Simulation summary

| Formula | Space group | Case | Theory | Remark | Result |
|---|---|---|---|---|---|
| SrGa4O7 | C2/c | +1.5% uniaxial strain along [010] | DFT (PBEsol) | - | lowest q = 0 optical phonon frequency ν_opt (minus sign if imaginary) 71.74 1/cm; one-third of the trace of the high-frequency dielectric tensor 3.383; directionally averaged long-wavelength refractive index 1.839 |
| B2Ga2InP5 | R3m | - | M06-SX | - | calculated minimum direct band gap 1.004 eV |
| ordered Li0.5Na0.5Cl | I-42d | - | r2SCAN meta-GGA | - | ρ_calc 1.721 g/cm³; average nearest-neighbour interatomic distance 2.448 Å; unit-cell parameter a 6.004 Å; lattice constant c 10.79 Å; ⟨d_NN⟩ (Na site, 4-fold coordination) 2.674 Å |
| Sc2GeS4 | R-3m | on the lattice of Sc2GeSe4 | r2SCAN+D3(BJ) | - | average nearest-neighbour interatomic distance 2.466 Å; ⟨d_NN⟩ (S site, 3-fold coordination) 2.471 Å |
| ordered SnS0.4Se0.4Te0.2 | R3m | - | r2SCAN meta-GGA | doubtful: the gap is so narrow that the bands may be inverted | electron effective mass 0.15 m_0 |
| ordered SnPtS2Te1.5Se0.5 | Cm | - | r2SCAN+rVV10 | doubtful: it includes the strain energy of another functional's geometry | formation energy per atom -0.4 eV atom⁻¹ |
| CuNi4Sc | F-43m | at 4 gigapascals | HSE06 hybrid DFT | - | D(E) averaged from about 0.2 eV below to about 0.2 eV above E_F 0.433 states/eV per atom |
| Ge4MnTi7 | C2/m | - | PET-OMat-S (machine-learned potential) | doubtful: the cell and its end members may not have kept one structure | Mn2Ge–Ti2Ge mixing energy (I4/mmm endmembers as reference) -57.63 meV/atom |
| F5SrTi | C2/c | at 6 gigapascals | r2SCANh | - | calculated band gap 2.5 eV |
| CCoY2Zn | P4/mmm | - | PET-OMat-S (machine-learned potential) | - | formation energy per atom -0.4 eV atom⁻¹ |
| ordered CdSe0.5Te0.5 | R3m | under uniaxial strain of -2% in the [0001] direction | bond-order (force field) | - | volume 30 Å^3/atom |
| Al3CoSc3Si2 | P-62m | - | optB88-vdW | - | D(E) averaged from about 0.2 eV below to about 0.2 eV above E_F 0.342 states/eV per atom |
| ordered ZnSe0.5S0.5 | P-4m2 | 3/3 superlattice | DFT (PBEsol) | - | lattice thermal conductivity perpendicular to the c axis at 300 K 15.42 W/mK; lattice thermal conductivity in the c direction at 300 K 11.99 W/mK; lattice thermal conductivity (κ_xx + κ_yy + κ_zz)/3 at 300 K with one isotope per element 14.88 W/mK |
| ordered WSi0.5Ge0.5 | Pmmm | - | PET-OMAD-S (machine-learned potential) | without LO-TO splitting | maximum zone-center phonon frequency (no LO-TO splitting) 344 1/cm |
| ordered Cs0.5K0.5SbS0.5Se1.5 | P1 | under biaxial strain of -1.5% in the (001) plane | r2SCAN meta-GGA | - | strain energy per atom 1.053 meV/atom; mean in-plane normal stress in the tension-positive convention -0.311 GPa |
| As2Se3 | R-3m | +3.6% biaxial strain in the (0001) plane | optPBE-vdW | - | strain energy per atom 18.71 meV/atom; mean in-plane normal stress in the tension-positive convention 3.285 GPa |
| O6Pb2SbY | C2/m | - | r2SCAN meta-GGA | - | calculated minimum direct band gap 2.857 eV |
| CdMg3O4 | R3m | - | DFT (PBEsol) | - | formation energy per atom -2.2 eV atom⁻¹ |
| H6K2Sn | P-3m1 | - | DFT-LDA | - | lowest q = 0 optical phonon frequency ν_opt (minus sign if imaginary) 117.0 1/cm |
| ordered LaTa0.5Nb0.5S4 | C2 | - | PET-MAD-S 1.6 (machine-learned potential) | - | volume 24 Å^3/atom |
| AgHg2InSe4 | I-42m | - | r2SCAN meta-GGA | - | ρ_calc 6.771 g/cm³; average nearest-neighbour interatomic distance 2.633 Å; unit-cell parameter a 6.165 Å; lattice constant c 12.13 Å; ⟨d_NN⟩ (Hg site, 4-fold coordination) 2.681 Å |
| LiNi9Pd2 | P-3m1 | with the lattice vectors of LiPd2Cu9 | r2SCAN meta-GGA | - | lowest q = 0 optical phonon frequency ν_opt (minus sign if imaginary) 95.93 1/cm |
| ordered GaP0.2As0.8 | I-4m2 | under biaxial strain of +1.6% in the (001) plane | HSE06 hybrid DFT | - | lowest q = 0 optical phonon frequency ν_opt (minus sign if imaginary) 65.91 1/cm |
| ordered MgSe0.75Te0.25 | Cm | under uniaxial strain of +0.5% in the [010] direction | DFT (PBEsol) | - | lowest q = 0 optical phonon frequency ν_opt (minus sign if imaginary) 45.12 1/cm; one-third of the trace of the high-frequency dielectric tensor 5.007; directionally averaged long-wavelength refractive index 2.238 |